DFT results

Ge substituting for Ru at the (10$\bar{1}$2) coherent twin boundary in Ru [P6$_3$/mmc] was studied in PBEsol on r2SCAN geometries (remark: not checked against measurements; the reference site may not be converged), where its segregation energy (on the tighter site in the fault plane, negative if bound) equals -0.820 eV.